First-principles data

According to DFT (r2SCAN), the N-N pair (interstitial N) in CuAl2 (I4/mcm) (θ phase structure, 96-site supercell, 4.94 Å apart, sharing no host neighbours, each N beside 4 Al) (remark: leaves out electrons at density maxima between the atoms) has a net Bader charge of nitrogen, the lower of its 2 different values of -2.42 e and a Bader charge on N (higher of 2 distinct values) of -2.41 e. According to TASK on r2SCAN geometries, GaAs (F-43m) at a substitutional S doping level of 8.1×10²⁰ cm⁻³ (As-site dopant fraction x = 3.7%) (periodic array of neutral dopants, at the undoped r2SCAN lattice, no spin-orbit coupling) (remark: not checked against measurements) has an energy shift on doping of the lowest component of the split conduction band minimum of -0.238 eV, a CB-edge spectral weight in the lowest split level of 74 %, a doping-induced shift of the second-lowest level of the split conduction band edge of 0.251 eV and a spectral weight of the second-lowest CBM-derived level of 25 %. According to rev-vdW-DF2, the dissociation of Ta(CH3)2(NH2)Cl2* into Ta(CH3)2(NH)Cl2* and H* on N-terminated ε-TaN(10-11) (remark: this method missed its lab check; a reactant or product has no intact minimum) has an intrinsic activation energy of the surface step, from the adsorbed reactant of 1.15 eV. According to ωB97M-V//ωB97X-D3(BJ), gaseous HNO (name: nitroxyl) has an O 2p contribution to the orbital from which the electron is removed in vertical ionisation of 55 %, a N 2p contribution to the orbital from which the electron is removed in vertical ionisation of 28 %, a H 1s contribution to the orbital from which the electron is removed in vertical ionisation of 8 %, a N 2s contribution to the orbital from which the electron is removed in vertical ionisation of 7 % and a root-mean-square radius of the orbital emptied on vertical ionisation of 1.2 Å. At the RPBE level, Nb at the Mo(110)/TaN(0001) coincidence interface with Ta-terminated WC-type TaN (one solute atom per 1.05 nm², matched at 15:14 surface cells, rotated by 0.4°, TaN strained by 1.4% and -0.7%) (remark: not checked against measurements; an idealized interface, with no sites tried inside the TaN) shows a ΔE_seg for the most stable segregation site, bulk Mo substitutional reference (negative = attractive) of 0.04 eV. According to DD-PBE0 on HSE06 geometries, a vacancy of Si in Si2N2O (Cmc21) (charge -1, spin 1/2, about C1 symmetry, nucleus: O with 2 Si at 1.63 to 1.81 Å, 3.05 Å from the atom with the most spin) (remark: this charge is never the stable one) has an isotropic hyperfine interaction with the oxygen-17 nucleus of -6.46 MHz, an A_dip(¹⁷O) (A∥ = A_iso + 2A_dip) of -1.93 MHz, a ¹⁷O quadrupole coupling constant of -6.21 MHz and a net unpaired spin inside the atomic Voronoi polyhedron of 0.011 electrons. According to r2SCAN+rVV10, the etch step (*Si)2(*SiH)Si(NH2) + HBr(g) → (*Si)(*SiH)SiBr(NH2) + *SiH (HBr breaking the Si-Si back bond) on slab of Si(100)-(2×1) with one NH2 and one H bonded to every dimer, NH2 lining one side of the row and H the other (1.18 nm² cell) (remark: its k-points omit Γ, so the gap may be too wide) has an E_HOMO − E_vac of the slab before reaction of -4.53 eV and a slab LUMO energy vs. vacuum before the reaction step of -3.02 eV. At the DFT (r2SCAN) level, O-deficient site (V_O) with added H close to the a-HfO2/a-InGaZnO4 interface (0.0 Å into the amorphous HfO2 from interface 1) (remark: one site in one model; includes a wider rearrangement of the stack; a lower structure may be missing; the passivant doesn't stay bonded at the defect; its depth differs with its charge; not checked against measurements) shows a H binding energy with E_F at the valence band edge of a-InGaZnO4 (free-atom reference, positive = bound) of 4.76 eV, an energy required to remove the H atom to a free atom, with the Fermi level at midgap of amorphous InGaZnO4 of 4.01 eV and a dissociation energy for release of a free H atom, E_F = E_CBM of a-InGaZnO4 of 3.25 eV. According to RPBE//rev-vdW-DF2, Ti(CH3CH(CH3)O)(NH2)* + H* → Ti(NH2)* + CH3CH(CH3)OH* on the N/Ti-terminated TiN(100) surface has an activation energy relative to the separately adsorbed reactants of 2.17 eV. According to r2SCAN-D4//ωB97X-D3(BJ), the gas-phase dissociative ionization e⁻ + GaEt2 → GaEt⁺ + C2H5 + 2 e⁻ (remark: not checked against measurements) has a thermochemical threshold E_th(0 K) of 8.50 eV. At the DFT (r2SCAN) level, an ordered alloy with Si on 1 of 8 N sites in GaN (P63mc) (wurtzite structure, neutral Ga8N7Si cell of symmetry P3m1, in tension along [0001], other stresses relaxed) shows a transverse strain ε_⊥ orthogonal to [2-1-10] and the load under an applied tensile strain of 10% of -1.4 %, a transverse strain ε_⊥ orthogonal to [2-1-10] and the load under an applied tensile strain of 10.3% of -1.5 % and a transverse strain ε_⊥ orthogonal to [2-1-10] and the load under an applied tensile strain of 12.5% of -1.2 %. According to transition-state theory with Eckart tunneling on r2SCAN-D4//ωB97X-D3(BJ), the ligand-exchange pathway from IrF6 + AlCl3 to IrClF5 + AlCl2F in the gas phase (remark: not checked against measurements; the pair may be trapped as a complex; strong spin-orbit coupling is left out) has a log10(k_∞/cm³ molecule⁻¹ s⁻¹) at 100 °C of -23.7, a log10(k_∞/cm³ molecule⁻¹ s⁻¹) at 200 °C of -21.5, a log10(k_∞/cm³ molecule⁻¹ s⁻¹) at 300 °C of -20.1 and a log10(k_∞/cm³ molecule⁻¹ s⁻¹) at 400 °C of -19.0. According to DFT (r2SCAN), a Zn atom (bonded to 5 O; 3.87 Å from the defect) at an O vacancy (charge 0; the missing O was bonded to 1 In and 3 Zn; nearest metals In at 1.7 Å, Zn at 1.7 Å, Zn at 1.7 Å, Zn at 2.6 Å and Zn at 3.3 Å) in a-In-Zn-O (cation ratio In:Zn = 1:1) (remark: not checked against measurements; a learned potential made the glass; with the core hole its sign may differ) has a Zn 1s XPS binding energy shift (initial-state approximation) referenced to the mean of all Zn sites in the defect-free film of -0.34 eV and an initial-state zinc 1s core-electron binding energy minus that of the same atom without the defect of 0.03 eV. At the ωB97M-V//ωB97X-D3(BJ) level, the gas-phase ion-pair formation e⁻ + Mo(CO)3(CNMe) → Mo(CO)2(CNMe)⁻ + CO⁺ + e⁻ (CNMe: methyl isocyanide) (remark: not checked against measurements) shows a thermochemical threshold E_th(0 K) of 15.16 eV. At the r2SCAN-D4/SMD//B3LYP-D4 level, SiF3–CH3 + H3O⁺(aq) (Si–C acid hydrolysis, low-k OSG cluster model) (3 further explicit waters, etchant at 1 mol/L, associative path) (remark: this method missed its lab check; the change with temperature is unreliable; probably too high, as the hydronium must stay beside the bond) shows a log10 of the reaction rate per bond in 1/s from the Eyring equation at 80 °C with 1 M etchant of -13.2 and a log10 of the reaction rate per bond in 1/s from the Eyring equation at 160 °C with 1 M etchant of -10.4. At the transition-state theory on RPBE//r2SCAN+rVV10 level, the etch step (*Ge)2(*SiH)GeH + H2O(g) → (*Ge)(*SiH)GeH(OH) + *GeH (H2O breaking the Ge-Ge back bond) on 2×1-reconstructed Si0.5Ge0.5(100) surface, one H per dimer atom (1.22 nm² cell) (remark: r2SCAN+rVV10 missed its lab check on barriers; one random arrangement of the alloy) shows a log10 of the rate per vacant site in s⁻¹ for barrier crossing from the gas phase, 1 Torr and 25 °C of -26.3, a log10 of the rate per vacant site in s⁻¹ for barrier crossing from the gas phase, 1 Torr and 250 °C of -14.0 and a log10 of the rate per vacant site in s⁻¹ for barrier crossing from the gas phase, 1 Torr and 600 °C of -7.3. According to ωB97M-V//ωB97X-D3(BJ), gas-phase OH⁺ formation via e⁻ + PtO(OH) → PtO + OH⁺ + 2e⁻ (remark: not checked against measurements) has a thermochemical threshold E_th(0 K) of 16.34 eV. At the PW6B95-D3(BJ)//ωB97X-D3(BJ) level, MoCl4 + HI → MoCl3I + HCl (gas-phase protonolysis) (remark: the same calculation in ωB97M-V missed its lab check on activation energies) shows an activation enthalpy at 298 K relative to the separated reactants on the triplet surface of 50.9 kJ/mol. At the ωB97X-D3(BJ) level, gaseous RuH(PF3)4⁻ (singlet, anion of: hydridotetrakis(trifluorophosphine)ruthenium) shows a maximum P-Ru-P angle of 118 deg. According to CCSD(T)//ωB97X-D3(BJ), the gas-phase dissociation SiH2Ph → SiH2 + Ph (remark: not checked against measurements) has a dissociation energy at 0 K of 3.25 eV. At the harmonic transition-state theory on r2SCAN+rVV10//rev-vdW-DF2 level, the reaction RuO(acac)* → Ru(acac)* + O* on Ru(10-15) (acac: acetylacetonate) (remark: the same calculation in rev-vdW-DF2 missed its lab check on barriers) shows a log10 k_f(200 °C) in s⁻¹ of 5.8, a log10 k_f(300 °C) in s⁻¹ of 7.1, a log10 k_f(400 °C) in s⁻¹ of 8.0 and a base-10 logarithm of the per-site reverse rate constant in s⁻¹ at 300 °C and unit coverages of 3.3. According to optB88-vdW//rev-vdW-DF2, the reaction 5/2 TiAl(s) + TiF4(g) → 7/6 Ti3Al(s) + 4/3 AlF3(s) (remark: this method missed its lab check, putting depositions too far uphill) has a ΔE_el for the reaction of -2.74 eV, a ΔG at 200 °C with each gas at 1 bar of -1.61 eV, a ΔG at 300 °C with each gas at 1 bar of -1.39 eV and a ΔG at 400 °C with each gas at 1 bar of -1.17 eV. According to DFT (r2SCAN), an O atom (of a hydroxyl; neighbours Zn at 1.93 Å (which has 4 O), Zn at 1.98 Å (4 O); H at 0.980 Å; 0.98 Å from the defect) at interstitial H (charge -1; as a hydroxyl; nearest metals Zn at 2.4 Å, Zn at 2.5 Å, Zn at 2.6 Å, Ga at 2.6 Å and Zn at 3.0 Å) in amorphous In-Ga-Zn oxide (In:Ga:Zn = 1:3:6) (remark: not checked against measurements; a learned potential made the glass; metals trap two of the electrons, and in HSE06 such forms are almost never as stable as charge +1; includes a lasting rearrangement of the glass; without the cell's charged background, about 0.2 eV higher per unit of positive charge; with the core hole its sign may differ) has an O 1s XPS binding energy shift (initial-state approximation) referenced to the mean of all O sites in the defect-free film of 0.34 eV and an initial-state oxygen 1s core-electron binding energy minus that of the same atom without the defect of 0.10 eV. At the harmonic transition-state theory on rev-vdW-DF2 level, *SiBr2CH3 → *SiBrCH3 + *Br on t-WSi2(112) (tetragonal phase, Si-terminated) (remark: this method missed its lab check on barriers; no saddle, as the path falls straight to the products) shows a log10 k_f(200 °C) in s⁻¹ of 8.5, a log10 k_f(300 °C) in s⁻¹ of 9.1, a log10 k_f(400 °C) in s⁻¹ of 9.6 and a base-10 logarithm of the per-site reverse rate constant in s⁻¹ at 300 °C and unit coverages of 5.3.